crystal, system, functional, remark, reaction barrier referenced to the separately adsorbed reactants [eV]
reaction MoHCp(CO)3* + O* → MoH(CO)3* + cyclo[CH(O)CHCHCHCH]* on Mo(110), -, RPBE//rev-vdW-DF2, "only an estimate, as no saddle converged", 3.66
reaction Ru(CH2CHCH2)2(cod)* + O* → Ru(CH2CHCH2)(cod)* + CH2CHCH2O* on Ru(0001), "cod: 1,5-cyclooctadiene", rev-vdW-DF2, "this method missed its lab check; only an estimate, as no saddle converged", 1.43